α-cristobalite SiO2(101) with a single-silanol surface concentration of 4.9 × 10¹⁴ cm⁻², reaction O-H* + SiH3(NEt2) → O-SiH3* + HNEt2 (first ligand exchange), periodic cell with a 1.63 nm² cross section by HSE06-D3(BJ)//r²SCAN+rVV10 with a ωB97M-V cluster correction (remark: not checked against measurements) -> binding energy of the reactant to the surface (negative if bound) -0.81 eV, net energy change from isolated reactants to isolated products -0.71 eV, energy of reaction with all products still adsorbed, relative to the isolated reactants -1.43 eV, ΔE for desorption of the volatile product 0.72 eV
F2 on the hydroxylated (001) facet of monoclinic-phase HfO2 bearing 7.6 bridging OH nm⁻², intact molecule, surface coverage 0.95 nm^-2 by r²SCAN+rVV10 (remark: not checked against measurements; at best metastable, as a reacted form is lower in r2SCAN+rVV10) -> E_ad (negative values indicate attraction to the surface) -0.22 eV